formula & symmetry & method & remark & energy of mixing from In3Al2PAs4 and In3Ga2PAs4 in the Imm2 structure [meV/atom] \\
\hline
In6Al3GaP2As8 & C2 & GAM & doubtful: it includes the strain energy of another functional's geometry & 1.041 \\
monoclinic In$_{3}$AlGaPAs$_{4}$ & C2, monoclinic & hybrid DFT (HSE06) & - & 0.893 \\